## tetragonal zircon BiVO₄
GGA-PBEsol results
lattice parameter along the a axis: 7.303 angstrom
length of lattice vector c: 6.412 angstrom
density ρ: 6.290 g/cc
average nearest-neighbour interatomic distance: 1.828 angstrom
average distance between V and its 4 nearest neighbours: 1.717 angstrom
experiment: a = 7.303, c = 6.458 Å (dreyerite, zircon type), density = 6.25 g/cm³ (dreyerite, X-ray)

## monoclinic ScYAlN₃ in Cc, no. 9
GGA-PBEsol results
average electron effective mass: 0.88 m0

## TiW in Pm-3m
GGA-PBEsol results
electronic density of states near the Fermi level (within about 0.4 eV): 1.427 states/eV per atom

## Mn3Fe3SbP2 in P-6
r²SCAN results
electronic density of states near the Fermi level (within about 0.4 eV): 0.367 states/eV per atom
spin polarization near the Fermi level: 14.35 %
largest local magnetic moment (spin contribution): 3.237 Bohr magnetons

## WMoSe4 in P-3m1
PBE+D3(BJ) results
lattice parameter along the a axis: 3.276 angstrom
length of lattice vector c: 25.48 angstrom

## hexagonal Fe₂As in P6̄2m, no. 189
GGA-PBE results
E_form: -0.1 eV atom⁻¹

## trigonal PbSnSSe in P3m1, no. 156, (112̄0) slab, film 6.2 angstroms in thickness
GGA-PBE results
remark: doubtful: it includes the strain energy of another functional's geometry
surface formation energy: 0.3 J m⁻²

## trigonal TaMoS₂Se₂ in P3m1, no. 156, selenium-site chlorine (next to 3 Mo), 1 out of 8
LDA results
electronic density of states near the Fermi level (within about 0.4 eV): 0.485 states/eV per atom

## triclinic LaB₂O₄Cl in P1̄, no. 2, boron-site germanium (site 1 of 2), 1 out of 8
HSE06@PBE results
calculated widest DOS gap near the Fermi level EF: 3.259 eV
calculated energy gap between occupied and unoccupied states: 1.649 eV
total spin moment per cell: 1 Bohr magnetons
largest local magnetic moment (spin contribution): 0.218 Bohr magnetons

## tetragonal NbN in I4₁md, no. 109
rVV10 results
calculated bandgap energy: 0.4 eV
experiment: NbN (phase not stated): band gap = 0 eV (a metal, no gap)

## GeBiSbTe4 in R3m
LDA results
remark: doubtful: the gap is so narrow that the bands may be inverted
average electron effective mass: 0.08 m0

## cubic Te in Pm3̄m, no. 221, (001) slab, film 9.6 angstroms in thickness
LDA results
electronic density of states near the Fermi level (within about 0.2 eV): 0.703 states/eV per atom

## PbSeO3 in P21/m, (001) surface, 6.4 Å film
LDA results
electron affinity (EA): 2.6 eV

## monoclinic HfZrS₂Te₂ in Pm, no. 6, 2D sheet, 2 layers thick
LDA results
electronic density of states near the Fermi level (within about 0.2 eV): 0.207 states/eV per atom

## orthorhombic ordered Zr₀.₅Ti₀.₅Ge in Amm2, no. 38, (010) slab, film 3.9 angstroms in thickness
GGA-PBE results
calculated bandgap energy: 0.0 eV

## monoclinic Mg₅ZnO₆ in C2/m, no. 12, neutral missing oxygen atom (next to 4 Mg and 2 Zn), 24-atom supercell
r²SCAN results
mean radial shift ⟨Δr⟩ of the defect's first neighbours (negative if inward): -0.035 angstrom
maximum displacement of a host atom from its unrelaxed position: 0.373 angstrom

## orthorhombic VCoSi in Pnma, no. 62, (010) slab, film 7.1 angstroms in thickness
GGA-PBE results
work function Φ: 4.7 eV

## M'-YTaO₄ in P2/c, no. 13, (010) slab, film 5.4 angstroms in thickness
GGA-PBE results
remark: doubtful: it includes the strain energy of another functional's geometry
surface formation energy: 0.6 J m⁻²

## monoclinic Li₂CO₃, (001) slab, film 11.5 angstroms in thickness
RPBE results
electron affinity (EA): 1.0 eV

## monoclinic Mg₂Ge₃O₈ in C2/m, no. 12
GGA-PBEsol results
V/N: 10 Å³ per atom

## ZnS in I-4m2, neutral S vacancy, under -1.2% of biaxial strain in the (001) plane, 32-atom cell, S-rich
PBEsol+D3 results
remark: doubtful: it includes the strain energy of another functional's geometry
E_form: 4.6 eV

## monoclinic ordered In₀.₅Ga₀.₅Se in C2/m, no. 12
PBE+D3(BJ) results
E_form: -0.5 eV atom⁻¹

## trigonal TiMoS₂Se₂ in P3m1, no. 156, titanium-site antimony, 1 out of 4
PBE+D3(BJ) results
lattice parameter along the a axis: 3.318 angstrom
length of lattice vector c: 12.28 angstrom
average of the 6 shortest interatomic distances from the doping site: 2.652 angstrom
change in cell volume per atom: 2.855 %

## tetragonal NaFeAs in P4/nmm, no. 129
WC results
E_form: -0.2 eV atom⁻¹

## 3R-MoSe₂, 2D sheet, 5 layers thick
optB88-vdW results
remark: doubtful
electron affinity (EA): 4.2 eV

## monoclinic BiSb₃SeTe₅ in Cm, no. 8, (010) slab, film 4.3 angstroms in thickness
r²SCAN results
remark: doubtful: it includes the strain energy of another functional's geometry
surface formation energy: 0.1 J m⁻²

## rhombohedral Al₂NP in R3m, no. 160, (112̄0) slab, film 8.6 angstroms in thickness
PBE+D3(BJ) results
electron affinity (EA): 4.3 eV

## orthorhombic Co₃Pt₂Ni₃ in Pmmm, no. 47
MACE-MPA-0 (machine-learned potential) results
polycrystalline shear modulus in the Voigt-Reuss-Hill approximation: 110.7 GPa
Hill-averaged Young's modulus: 283.2 GPa
Hill-averaged Poisson ratio: 0.280

## MnP-type PtGe in Pnma, no. 62
LDA results
electronic density of states near the Fermi level (within about 0.2 eV): 0.262 states/eV per atom

## SiGe15 in P3m1
LDA results
calculated energy gap between occupied and unoccupied states: 0.038 eV

## ordered Cd₀.₅Zn₀.₅O, (112̄0)-oriented film, ≈8-Å-thick layer with the outermost Cd substituted by Sn, indices in the ordered crystal's lattice basis
LDA results
ionization potential (IP): 5.6 eV

## orthorhombic Ge₂NBr in Pmn2₁, no. 31
LDA results
directionally averaged hole effective mass (harmonic mean): 0.448 m0